Calculated properties

gaseous SnMe3(OCH2CF3), name: trimethyl(2,2,2-trifluoroethoxo)tin / G0W0@ωB97X-D3(BJ)//ωB97X-D3(BJ) (remark: not checked against measurements) / vertical ionization energy from occupied level 8 (counted from the HOMO, degenerate levels as one): 14.8 eV / vertical ionization energy from occupied level 9 (counted from the HOMO, degenerate levels as one): 15.0 eV / vertical ionization energy from occupied level 10 (counted from the HOMO, degenerate levels as one): 15.1 eV / vertical ionization energy from occupied level 11 (counted from the HOMO, degenerate levels as one): 15.4 eV / vertical ionization energy from occupied level 12 (counted from the HOMO, degenerate levels as one): 15.9 eV / vertical ionization energy from occupied level 13 (counted from the HOMO, degenerate levels as one): 16.6 eV
gaseous ZnH(OEt), name: ethoxohydridozinc / G0W0@ωB97X-D3(BJ)//ωB97X-D3(BJ) (remark: not checked against measurements) / vertical ionization energy from occupied level 8 (counted from the HOMO, degenerate levels as one): 16.0 eV / vertical ionization energy from occupied level 9 (counted from the HOMO, degenerate levels as one): 17.5 eV / vertical ionization energy from occupied level 10 (counted from the HOMO, degenerate levels as one): 17.6 eV / vertical ionization energy from occupied level 11 (counted from the HOMO, degenerate levels as one): 20.4 eV / vertical ionization energy from occupied level 12 (counted from the HOMO, degenerate levels as one): 24.0 eV / vertical ionization energy from occupied level 13 (counted from the HOMO, degenerate levels as one): 29.7 eV
gaseous Al(C5Me5)Me2, name: dimethyl(pentamethylcyclopentadienyl)aluminium / G0W0@ωB97X-D3(BJ)//ωB97X-D3(BJ) (remark: not checked against measurements) / vertical ionization energy from occupied level 8 (counted from the HOMO, degenerate levels as one): 12.8 eV / vertical ionization energy from occupied level 9 (counted from the HOMO, degenerate levels as one): 13.2 eV / vertical ionization energy from occupied level 10 (counted from the HOMO, degenerate levels as one): 13.4 eV / vertical ionization energy from occupied level 11 (counted from the HOMO, degenerate levels as one): 14.0 eV / vertical ionization energy from occupied level 12 (counted from the HOMO, degenerate levels as one): 14.7 eV / vertical ionization energy from occupied level 13 (counted from the HOMO, degenerate levels as one): 14.7 eV
gaseous AlCl2(NSi2H6), name: dichloro(disilylamido)aluminium / G0W0@ωB97X-D3(BJ)//ωB97X-D3(BJ) (remark: not checked against measurements) / vertical ionization energy from occupied level 8 (counted from the HOMO, degenerate levels as one): 13.8 eV / vertical ionization energy from occupied level 9 (counted from the HOMO, degenerate levels as one): 14.1 eV / vertical ionization energy from occupied level 10 (counted from the HOMO, degenerate levels as one): 14.3 eV / vertical ionization energy from occupied level 11 (counted from the HOMO, degenerate levels as one): 15.6 eV / vertical ionization energy from occupied level 12 (counted from the HOMO, degenerate levels as one): 17.8 eV / vertical ionization energy from occupied level 13 (counted from the HOMO, degenerate levels as one): 18.6 eV
gaseous SbCl2(OMe), name: dichloro(methoxo)antimony / G0W0@ωB97X-D3(BJ)//ωB97X-D3(BJ) (remark: not checked against measurements) / vertical ionization energy from occupied level 8 (counted from the HOMO, degenerate levels as one): 13.7 eV / vertical ionization energy from occupied level 9 (counted from the HOMO, degenerate levels as one): 15.5 eV / vertical ionization energy from occupied level 10 (counted from the HOMO, degenerate levels as one): 15.8 eV / vertical ionization energy from occupied level 11 (counted from the HOMO, degenerate levels as one): 15.8 eV / vertical ionization energy from occupied level 12 (counted from the HOMO, degenerate levels as one): 18.5 eV / vertical ionization energy from occupied level 13 (counted from the HOMO, degenerate levels as one): 22.6 eV